DFT results

Task: estimate the PBEsol+D3(BJ) result for C18H10Cl2P2O4 (P21/c).
Answer: density of electronic states g(E) within roughly 0.4 eV on either side of the Fermi level 0.077 states/eV per atom

Q: What does DFT (r2SCAN) give for Al6RuRh5 (Cmmm)?
A: The density of electronic states g(E) within roughly 0.4 eV on either side of the Fermi level is 0.162 states/eV per atom, the G_Hill is 128.6 GPa, the aggregate Young's modulus Y (VRH) is 322.2 GPa, the Hill-averaged Poisson ratio is 0.253, the polycrystalline longitudinal elastic wave velocity v_l is 6.899 km/s and the aggregate shear-wave velocity V_S is 3.968 km/s.

Q: What does OFR2 give for NiFeCaSi2 (I-4m2)?
A: The density of electronic states g(E) within roughly 0.4 eV on either side of the Fermi level is 0.552 states/eV per atom.

Task: estimate the DFT (r2SCAN) result for Cu4Zr6ScY (I4mm).
Answer: density of electronic states g(E) within roughly 0.4 eV on either side of the Fermi level 0.897 states/eV per atom